DFT results

## SiGe (F-43m) with V on 1.56% of the Ge sites (3.7×10²⁰ cm⁻³), ordered alloy, periodic array of neutral dopants, at the undoped r2SCAN lattice, no spin-orbit coupling
DFT (r2SCAN) results
remark: the same calculation in HSE06 missed its lab check
hole Drude effective mass: 0.381 m_0
Drude plasma frequency: 1.15 eV

## Be-substituted AlAs (F-43m, 1.56% Be occupancy on the Al site, 3.4×10²⁰ cm⁻³), periodically doped with neutral impurities, r2SCAN cell parameters from before doping, excluding SOC
LAK on r2SCAN geometries results
remark: the same calculation in HSE06 missed its lab check
hole Drude effective mass: 0.565 m_0
Drude plasma frequency: 0.913 eV

## B-doped 3C-SiC (F-43m, 7.6×10²⁰ cm⁻³, 1.56% of Si sites substituted), periodically doped with neutral impurities, r2SCAN cell parameters from before doping, excluding SOC
TASK on r2SCAN geometries results
remark: the same calculation in HSE06 missed its lab check
hole Drude effective mass: 0.677 m_0
Drude plasma frequency: 1.24 eV

## heavily beryllium-doped 3C-SiC (F-43m, doping concentration 3.0×10²¹ cm⁻³, 6.25% Si-site substitution), periodic impurity array (q = 0), undoped r2SCAN latt. params., site sym. -43m, w/o SOC
LAK on r2SCAN geometries results
remark: the same calculation in HSE06 missed its lab check; another form is close in energy, and other methods may prefer it; the band is ill-defined at some k-points; the mass is rough, as the band is strongly mixed
hole Drude effective mass: 0.839 m_0
Drude plasma frequency: 3.15 eV

## 2H-MoSe2:P (P63/mmc, [P] = 3.2×10²⁰ cm⁻³, 1% of Se sites), layered crystal in bulk form, neutral dopant superlattice, r2SCAN+rVV10 cell parameters of the undoped host, SOC excluded
r2SCAN on r2SCAN+rVV10 geometries results
remark: the same calculation in HSE06 missed its lab check; the mass is rough, as the band is strongly mixed
hole Drude effective mass: 1.08 m_0
Drude plasma frequency: 0.643 eV

## BP (F-43m) with Be on 3.12% of the B sites (1.3×10²¹ cm⁻³), periodic array of neutral dopants, at the undoped r2SCAN lattice, no spin-orbit coupling
TASK on r2SCAN geometries results
remark: the same calculation in HSE06 missed its lab check
hole Drude effective mass: 0.382 m_0
Drude plasma frequency: 2.20 eV

## GaP (F-43m) with Zn on 6.25% of the Ga sites (1.5×10²¹ cm⁻³), periodic array of neutral dopants, at the undoped r2SCAN lattice, no spin-orbit coupling
DFT (r2SCAN) results
remark: the same calculation in HSE06 missed its lab check
hole Drude effective mass: 0.490 m_0
Drude plasma frequency: 2.08 eV

## Si (Fd-3m) with Be on 1.56% of the Si sites (7.7×10²⁰ cm⁻³), periodic array of neutral dopants, at the undoped r2SCAN lattice, no spin-orbit coupling
LAK on r2SCAN geometries results
remark: the same calculation in HSE06 missed its lab check; the mass is rough, as the band is strongly mixed
hole Drude effective mass: 0.430 m_0
Drude plasma frequency: 2.23 eV